Calculated properties

Sc3HfAl8 (space group Cm) | HSE12s | density of states within about 0.4 eV of the Fermi energy 0.371 states/eV per atom
Hf4CuGa (101) (space group P4/mcc), 8.1 Å film | r²SCAN | E_surf 1.91 J m⁻²